Simulation summary

optPBE-vdW run on TiRu2IrAl2 (Cmmm, No. 65) finished: θ_D^el = 461.2 K